Computed values

Formula, Space group, Theory, Result
Ca2MgPt3Al4, #115, r2SCAN, unscreened plasma energy of free electrons 5.02 eV; least unscreened plasma energy over polarisations 3.28 eV; lowest plasmon 14.13 eV; plasmonic quality −ε1/ε2 at 633 nm 1.3; sunlight absorbed by an opaque piece 28 %; daylight through a 10 nm film 39 %
SrNiAl3, #62, r2SCAN, unscreened plasma energy of free electrons 3.43 eV; least unscreened plasma energy over polarisations 2.81 eV; lowest plasmon 13.64 eV; sunlight absorbed by an opaque piece 42 %; daylight through a 10 nm film 25 %; width of hyperbolic range 0.00 eV
HfCu4In, #216, r2SCAN, unscreened plasma energy of free electrons 3.92 eV; lowest plasmon 13.29 eV; plasmonic quality −ε1/ε2 at 633 nm 0.43; sunlight absorbed by an opaque piece 35 %; daylight through a 10 nm film 16 %; mean interband ε2 from 800 to 2500 nm 33
Co3Ir, Pm-3m, r2SCAN, unscreened plasma energy of free electrons 6.85 eV; lowest plasmon 21.93 eV; plasmonic quality −ε1/ε2 at 633 nm 0.26; sunlight absorbed by an opaque piece 31 %; daylight through a 10 nm film 15 %; mean interband ε2 from 800 to 2500 nm 36
MoPt3, #123, r2SCAN, unscreened plasma energy of free electrons 7.14 eV; least unscreened plasma energy over polarisations 5.27 eV; plasmonic quality −ε1/ε2 at 633 nm 0.49; sunlight absorbed by an opaque piece 28 %; daylight through a 10 nm film 13 %; width of hyperbolic range 0.00 eV
MnCoAs, #189, r2SCAN, unscreened plasma energy of free electrons 3.41 eV; least unscreened plasma energy over polarisations 2.90 eV; lowest plasmon 20.67 eV; sunlight absorbed by an opaque piece 46 %; daylight through a 10 nm film 23 %; width of hyperbolic range 0.00 eV
LaYPdAg, #38, r2SCAN, unscreened plasma energy of free electrons 3.82 eV; least unscreened plasma energy over polarisations 3.16 eV; lowest plasmon 6.85 eV; plasmonic quality −ε1/ε2 at 633 nm 0.10; sunlight absorbed by an opaque piece 42 %; daylight through a 10 nm film 36 %
AgZn7Al4, P-3m1, r2SCAN, unscreened plasma energy of free electrons 7.80 eV; least unscreened plasma energy over polarisations 6.29 eV; lowest plasmon 13.23 eV; plasmonic quality −ε1/ε2 at 633 nm 1.9; sunlight absorbed by an opaque piece 14 %; daylight through a 10 nm film 12 %
ScMg2Au, Cmcm, r2SCAN, unscreened plasma energy of free electrons 4.01 eV; least unscreened plasma energy over polarisations 3.92 eV; lowest plasmon 11.21 eV; plasmonic quality −ε1/ε2 at 633 nm 0.80; sunlight absorbed by an opaque piece 33 %; daylight through a 10 nm film 34 %
C15 LaRu2, #227, r2SCAN, unscreened plasma energy of free electrons 3.17 eV; lowest plasmon 10.79 eV; plasmonic quality −ε1/ε2 at 633 nm 0.55; sunlight absorbed by an opaque piece 32 %; daylight through a 10 nm film 19 %; mean interband ε2 from 800 to 2500 nm 71
VWMn4, #216, r2SCAN, unscreened plasma energy of free electrons 2.79 eV; lowest plasmon 21.66 eV; sunlight absorbed by an opaque piece 38 %; daylight through a 10 nm film 12 %; mean interband ε2 from 800 to 2500 nm 50
FePd4, I4/m, r2SCAN, unscreened plasma energy of free electrons 4.31 eV; least unscreened plasma energy over polarisations 3.97 eV; lowest plasmon 7.83 eV; plasmonic quality −ε1/ε2 at 633 nm 0.63; sunlight absorbed by an opaque piece 29 %; daylight through a 10 nm film 18 %
CaAu6Ge2, P4/mmm, r2SCAN, unscreened plasma energy of free electrons 5.70 eV; least unscreened plasma energy over polarisations 5.24 eV; lowest plasmon 10.96 eV; plasmonic quality −ε1/ε2 at 633 nm 0.37; sunlight absorbed by an opaque piece 35 %; daylight through a 10 nm film 26 %
Y5MgS6, #12, r2SCAN, unscreened plasma energy of free electrons 3.71 eV; least unscreened plasma energy over polarisations 3.12 eV; lowest plasmon 2.81 eV; width of clear window above plasmon 0.00 eV; plasmonic quality −ε1/ε2 at 633 nm 2.0; sunlight absorbed by an opaque piece 31 %
Th3Al2, P4/mbm, r2SCAN, unscreened plasma energy of free electrons 3.80 eV; least unscreened plasma energy over polarisations 2.65 eV; lowest plasmon 13.75 eV; plasmonic quality −ε1/ε2 at 633 nm 0.46; sunlight absorbed by an opaque piece 30 %; daylight through a 10 nm film 15 %
K2CuCoF6, P4/mmm, r2SCAN+U, unscreened plasma energy of free electrons 1.49 eV; least unscreened plasma energy over polarisations 0.20 eV; lowest plasmon 1.41 eV; width of clear window above plasmon 7.61 eV; sunlight absorbed by an opaque piece 81 %; daylight through a 10 nm film 92 %
CaLa2InC, #123, r2SCAN, unscreened plasma energy of free electrons 3.19 eV; least unscreened plasma energy over polarisations 3.06 eV; lowest plasmon 11.52 eV; sunlight absorbed by an opaque piece 52 %; daylight through a 10 nm film 29 %; width of hyperbolic range 0.00 eV
ZrMnCoP2, #119, r2SCAN, unscreened plasma energy of free electrons 3.80 eV; least unscreened plasma energy over polarisations 3.44 eV; lowest plasmon 21.50 eV; sunlight absorbed by an opaque piece 47 %; daylight through a 10 nm film 29 %; width of hyperbolic range 0.00 eV
Ca3ScIn12, P4/mmm, r2SCAN, unscreened plasma energy of free electrons 6.08 eV; least unscreened plasma energy over polarisations 5.91 eV; lowest plasmon 11.67 eV; plasmonic quality −ε1/ε2 at 633 nm 1.4; sunlight absorbed by an opaque piece 21 %; daylight through a 10 nm film 21 %
CaMgAu2Ga, #119, r2SCAN, unscreened plasma energy of free electrons 5.92 eV; least unscreened plasma energy over polarisations 5.70 eV; lowest plasmon 10.06 eV; plasmonic quality −ε1/ε2 at 633 nm 1.9; sunlight absorbed by an opaque piece 26 %; daylight through a 10 nm film 42 %
TaAlB4, Immm, r2SCAN, unscreened plasma energy of free electrons 5.17 eV; least unscreened plasma energy over polarisations 5.02 eV; sunlight absorbed by an opaque piece 44 %; daylight through a 10 nm film 28 %; width of hyperbolic range 0.00 eV; mean interband ε2 from 800 to 2500 nm 28
Mg3Ni2Pd, #123, r2SCAN, unscreened plasma energy of free electrons 5.97 eV; lowest plasmon 14.36 eV; plasmonic quality −ε1/ε2 at 633 nm 0.72; sunlight absorbed by an opaque piece 32 %; daylight through a 10 nm film 37 %; width of hyperbolic range 0.00 eV
Mg6Pd5Au, Cmmm, r2SCAN, unscreened plasma energy of free electrons 7.02 eV; least unscreened plasma energy over polarisations 6.73 eV; lowest plasmon 14.49 eV; plasmonic quality −ε1/ε2 at 633 nm 1.7; sunlight absorbed by an opaque piece 21 %; daylight through a 10 nm film 46 %
Hf2Ir3Si, R-3m, r2SCAN, unscreened plasma energy of free electrons 4.67 eV; least unscreened plasma energy over polarisations 3.86 eV; lowest plasmon 21.22 eV; plasmonic quality −ε1/ε2 at 633 nm 0.03; sunlight absorbed by an opaque piece 41 %; daylight through a 10 nm film 24 %
LaScRh, #129, r2SCAN, unscreened plasma energy of free electrons 4.00 eV; least unscreened plasma energy over polarisations 3.57 eV; lowest plasmon 12.19 eV; sunlight absorbed by an opaque piece 46 %; daylight through a 10 nm film 25 %; width of hyperbolic range 0.00 eV
NdCo2P2, I4/mmm, r2SCAN, unscreened plasma energy of free electrons 4.33 eV; least unscreened plasma energy over polarisations 3.94 eV; lowest plasmon 17.76 eV; sunlight absorbed by an opaque piece 48 %; daylight through a 10 nm film 34 %; width of hyperbolic range 0.00 eV
Ag4Au4Te, #139, r2SCAN, unscreened plasma energy of free electrons 5.35 eV; least unscreened plasma energy over polarisations 5.03 eV; plasmonic quality −ε1/ε2 at 633 nm 0.56; sunlight absorbed by an opaque piece 33 %; daylight through a 10 nm film 26 %; width of hyperbolic range 0.00 eV
SrHfCu4Al2, #187, r2SCAN, unscreened plasma energy of free electrons 3.85 eV; least unscreened plasma energy over polarisations 1.96 eV; lowest plasmon 13.50 eV; sunlight absorbed by an opaque piece 44 %; daylight through a 10 nm film 28 %; width of hyperbolic range 0.14 eV
LiRh2Ge, #225, r2SCAN, unscreened plasma energy of free electrons 6.31 eV; lowest plasmon 21.08 eV; sunlight absorbed by an opaque piece 42 %; daylight through a 10 nm film 29 %; mean interband ε2 from 800 to 2500 nm 13
La2Pd4ZnP3, P-4m2, r2SCAN, unscreened plasma energy of free electrons 3.72 eV; least unscreened plasma energy over polarisations 2.78 eV; lowest plasmon 13.69 eV; sunlight absorbed by an opaque piece 49 %; daylight through a 10 nm film 37 %; width of hyperbolic range 0.00 eV
SrNiGe3, #107, r2SCAN, unscreened plasma energy of free electrons 4.80 eV; least unscreened plasma energy over polarisations 4.07 eV; lowest plasmon 15.05 eV; sunlight absorbed by an opaque piece 41 %; daylight through a 10 nm film 21 %; width of hyperbolic range 0.00 eV
Y4SbPTe2, P2/m, r2SCAN+rVV10, unscreened plasma energy of free electrons 3.57 eV; least unscreened plasma energy over polarisations 3.07 eV; lowest plasmon 1.44 eV; width of clear window above plasmon 0.00 eV; sunlight absorbed by an opaque piece 63 %; daylight through a 10 nm film 53 %